Computed values

Calculations on HfPd in Pm-3m with r2SCAN yield a volume of 18 Å³ per atom.
Calculations on Fe2AlSi in Fm-3m with r2SCAN yield a volume of 11 Å³ per atom.